Crystal & Space group & System & Theory & Remark & Result \\
\hline
β-Si$_3$N$_4$(0001) at surface densities of 6.0 F nm⁻² and 6.0 NH nm⁻² & - & etch step (*N)SiF3 + H(g) → *N• + SiHF3(g) (H• breaking the last Si-N back bond, from the Si side; once the site has reacted with 2 HF), cell area 1.50 nm² & HSE06-D3(BJ)//r2SCAN+rVV10 with a CCSD(T) cluster correction & not checked against measurements & adsorption energy before reaction (negative if bound) -0.02 eV; reaction energy (from the separated reactants to the separated products) 0.96 eV; reaction energy (from the separated reactants to the adsorbed products, before desorption) 0.57 eV; desorption energy of the gaseous product 0.38 eV \\
hydroxylated (101) face of α-cristobalite SiO$_2$ with 4.9 OH nm⁻² present as single silanols & - & band of the O-H stretch of hydrogen-bonded OH bonded to Si (one mode per cell) at the reacting site before the step O-HfCl3* + iPrOH → O-HfCl2(OiPr)* + HCl (earlier: HfCl4 binds at O-H and loses Cl as HCl), 1.6 nm² surface cell & r2SCAN+rVV10 & such values missed their lab check in r2SCAN+rVV10 & harmonic wavenumber 3634 cm-1; harmonic wavenumber with D in place of H 2647 cm-1 \\
reaction Ru(Me-amd)2(CO)2* + H* → Ru(Me-amd)(CO)2* + HMe-amd* on Ru(0001) & - & HMe-amd: N,N'-dimethylacetamidine, Me-amd: N,N'-dimethylacetamidinate & harmonic transition-state theory on RPBE//rev-vdW-DF2 & the saddle is only one stage's, and another may be higher; the barrier may be far too high, as the path may not begin at the reactant's lowest pose; DFT didn't follow the whole path & log10 of the forward rate constant in s⁻¹ (200 °C, per site at unit coverages) 2.9; log10 of the forward rate constant in s⁻¹ (300 °C, per site at unit coverages) 5.1; log10 of the forward rate constant in s⁻¹ (400 °C, per site at unit coverages) 6.7 \\
amorphous 5:1:3 indium-gallium-zinc oxide & - & 16 O atoms (those within 4 Å of the defect) at an O vacancy holding one H (charge -1; as H on metal; the missing O was bonded to 2 In and 2 Zn; nearest metals In at 1.6 Å, In at 2.0 Å, Zn at 2.1 Å, Zn at 3.2 Å and Zn at 3.5 Å) & r²SCAN & not checked against measurements; a learned potential made the glass; metals trap two of the electrons, and in HSE06 such forms are almost never as stable as charge +1; without the cell's charged background, about 0.2 eV higher per unit of positive charge & mean initial-state O 1s binding-energy shift (relative to the same atoms without the defect) 0.07 eV \\
amorphous 3:2:1 indium-gallium-zinc oxide & - & O atom (neighbours Ga at 1.89 Å (which has 4 O), In at 2.25 Å (5 O), In at 2.35 Å (6 O), In at 2.36 Å (5 O); 2.48 Å from the defect) at an O vacancy holding one H (charge +1; as H on metal; the missing O was bonded to 4 In; nearest metals In at 2.0 Å, In at 2.2 Å, In at 2.2 Å, In at 2.3 Å and Ga at 3.3 Å) & r²SCAN & such values missed their lab check; a learned potential made the glass & quadrupole coupling C_Q of ¹⁷O -2.41 MHz; field-gradient asymmetry η 0.57 \\
reaction CH3C(CH2)CH2* → tmm* + H* on Al-terminated Ni2Al3(10-11) & - & tmm: trimethylenemethane & RPBE//rev-vdW-DF2 & not checked against measurements & reaction energy (each species adsorbed separately) -0.46 eV \\
Co(0001) (clean surface) & - & C atom (bonded to 4 C) of intact adsorbed tBuCOOH, areal coverage of 1.19 per square nanometer & r2SCAN on r2SCAN+rVV10 geometries & - & Bader charge of C (ground state) 0.11 e \\
polar orthorhombic (Pca21) HfO2 with Sc on 6.25% of the cation sites and compensating vacancies on 1.56% of the O sites & - & clamped to the polar phase's (111) plane at +3% biaxial strain, in its own lowest orientation, one quasi-random Hf30Sc2O63 cell & GGA-PBEsol & not checked against measurements & shortest edge of the pseudocubic cell 5.078 Å; middle edge of the pseudocubic cell 5.102 Å; longest edge of the pseudocubic cell 5.288 Å \\
monoclinic IGZO (InGaZnO$_4$) & P2/m, monoclinic & V$_{O}$-V$_{O}$ associate, Ga and Zn ordered in rows, charge +1, spin 1/2, on the O site with 3 In and 1 Zn at a mean 2.12 Å and the O site with 3 In and 1 Zn at a mean 2.12 Å, about C2h symmetry, nucleus: In with 4 O at 2.17 to 2.26 Å, 3.3 Å from the atom with the most spin, mean of 2 alike & r2SCAN on HSE06 geometries & this charge is never the stable one & quadrupole coupling eQVzz/h of ¹¹⁵In 226 MHz; net spin on the atom (in its Voronoi cell) 0.074 electrons \\
second transition state in the aqueous cleavage of the Si-O bond of SiF3-OGa(OH)2(H2O) (a cluster model of a silicate of Ga) by acid hydrolysis with H3O⁺ & - & 3 further explicit waters, etchant at 1 mol/L, associative path; at this point: H transfer & B3LYP-D4/C-PCM & - & Si-O distance (bond to the leaving group) 1.604 Å; magnitude of the imaginary frequency 565 cm-1 \\
cubic tungsten (W) & Pm$\bar{3}$n, cubic & vacancy-mediated Cr diffusion, replacing tungsten, with a tungsten-site vacancy as its partner & r²SCAN & - & Bader charge of Cr (at the transition state) 0.39 e; magnetic moment of Cr (at the transition state) 0 μB; relaxation volume (at the transition state) -10.2 Å³; shortest Cr-W distance (at the transition state) 2.43 Å \\
gas-phase abstraction Sc(Me-amd)Cp2 + CH3 → Sc(CH3NC(CH2)NCH3)Cp2 + CH4 & - & Me-amd: N,N'-dimethylacetamidinate & PW6B95-D3(BJ)//ωB97X-D3(BJ) & the same calculation in ωB97M-V missed its lab check on activation energies & activation enthalpy at 298 K (from separated reactants, doublet path) 28.8 kJ/mol \\
zinc-blende GeSi & - & Ta$_{Si}$ center & DD-RSH-CAM & - & zero phonon line (hole capture at charge -1) 0.61 eV; relaxation energy (hole capture at charge -1) 0.10 eV; mean phonon energy (hole capture at charge -1) 30 meV; lower bound on the Huang Rhys factor (hole capture at charge -1) 3.4; classical barrier to nonradiative capture (hole capture at charge -1) 0.65 eV; emission peak if radiative (hole capture at charge -1) 0.51 eV \\
tetragonal zirconium silicate (ZrSiO$_4$) & I4$_1$/amd, tetragonal & N$_{O}$ center, spin magnetic moments of 0 and 1 μB in charge states +5 and +4, respectively, metastable in charge state +4 & HSE & it has rearranged away from the named sites; the same atoms are lower as another defect; a lower electronic state was found; an unsure charge correction; such energies were too low in their lab check & vertical emission energy if radiative (electron capture at charge +5) 3.80 eV; vertical photoionization energy (hole release from charge +5) 2.65 eV \\
extra oxygen atom in an interstitial position near the boundary between HfO$_2$ (amorphous) and MoS$_2$ (monolayer) & - & 5.5 Å from interface 1 in a-HfO$_2$, coordinated by 1 Hf and 1 O in the +1 charge state and by 3 Hf in the -2 charge state & r2SCAN+rVV10 & one site in one model; one charge is only metastable; the glass itself may hold the carrier; the same calculation in HSE06 missed its lab check & transition level above valence band of monolayer MoS2 (+1/0) -0.23 eV \\
dissociation of adsorbed Si$_2$H$_6$ into 2 SiH$_3$* on Si-terminated NbSi$_2$(10$\bar{1}$2) precovered with 3.9 N(CH$_3$)$_2$ nm⁻² & - & supercell area of 1.53 nm² & harmonic transition-state theory on optB88-vdW//rev-vdW-DF2 & the same calculation in rev-vdW-DF2 missed its lab check on clean surfaces' barriers; the layer rearranges into a higher form than its reference, and a lower one may exist; an earlier saddle may be higher & log10 of the backward rate constant in s⁻¹ (300 °C, per site at unit coverages) 4.3; log10 of the reaction probability per collision from the gas (300 °C, if the layer doesn't block it) -6.2 \\
AbbA BccB-to-AbbA CaaC sliding path of the Se-Ga-Ga-S-S-Ga-Ga-Se (bottom to top) Ga$_2$SSe bilayer of GaSe-type layers & - & stacking written from the bottom layer up, anion sites capitalized & optB86b-vdW & not checked against measurements; sensitive to the choice of valence shells & interlayer binding energy 18.86 meV/Å²; sliding barrier 15.72 meV per unit cell; sliding barrier per area 1.338 meV/Å²; peak interlayer shear stress 317 MPa \\
monoclinic Al$_7$BN$_8$ & Cm, monoclinic & Pt$_{B}$ center, chemically ordered alloy & r2SCAN with HSE06 band edges & spin-orbit coupling matters here, and is left out; less sure for a partly filled d or f shell; the host's gap may be too narrow & transition level above valence band (+2/+1) 0.60 eV; transition level below conduction band (+2/+1) 4.48 eV; transition level above valence band (+1/0) 1.60 eV; transition level below conduction band (+1/0) 3.49 eV; transition level above valence band (0/-1) 2.47 eV; transition level below conduction band (0/-1) 2.61 eV \\
the gas-phase dissociative electron attachment e⁻ + GaCpCl2 → GaCl2⁻ + Cp & - & - & CCSD(T)//ωB97X-D3(BJ) & not checked against measurements & thermochemical threshold energy at 0 K -0.37 eV \\
Sc at the coincidence interface of Mo(110) with Al-terminated α-Al2O3(0001) & - & one solute atom per 0.77 nm², matched at 11:4 surface cells, rotated by 7.1°, Al2O3 strained by 2.4% and -3.9% & r²SCAN & this method missed its lab check; an idealized interface, with no sites tried inside the Al2O3; the cell's two interfaces act on each other across the thin layer & Rice-Wang change in the work of separation per solute atom (negative if embrittling) (solute on the Mo fracture surface) 1.17 eV; change in the work of separation per area (solute on the Mo fracture surface) 0.24 J/m² \\
monoclinic zirconia & - & Ca$_{Zr}$-Ti$_{Zr}$ associate, charge -2, atom: Ti with 7 O at 1.79 to 2.66 Å, part of the defect & r²SCAN & - & Bader charge of Ti (ground state) 2.29 e \\
interstitial H in a non-crystalline In-Si-Zn mixed oxide (In:Si:Zn = 3:1:2 by moles of metal) & - & sample #4 (145 atoms), Fermi level at the CBM, relative to ½H$_2$ & HSE06 (relaxed in HSE06) & a learned potential made the glass; not checked against measurements & formation energy at the most stable site (charge +1) -0.88 eV; formation energy at the most stable site (charge -1, counting only the hydride at -1) 0.43 eV \\
gaseous CClBrI & - & name: bromochloroiodomethyl radical & binary-encounter-Bethe (BEB) theory on G0W0 levels//ωB97X-D3(BJ) & not checked against measurements & electron-impact ionization rate coefficient (Maxwellian electrons, kT = 2 eV) 6.1e-16 m³/s; electron-impact ionization rate coefficient (Maxwellian electrons, kT = 3 eV) 4.5e-15 m³/s; electron-impact ionization rate coefficient (Maxwellian electrons, kT = 5 eV) 2.6e-14 m³/s; electron-impact ionization rate coefficient (Maxwellian electrons, kT = 10 eV) 1.2e-13 m³/s \\
c-indium oxide & - & As$_{O}$ center, net magnetization 1 μB (q = +2), 0 μB (q = +1) & DD-r2SCAN & it has rearranged away from the named sites; one charge is never the lowest (negative U) & transition level above valence band (+2/+1) 2.00 eV; transition level below conduction band (+2/+1) 1.52 eV \\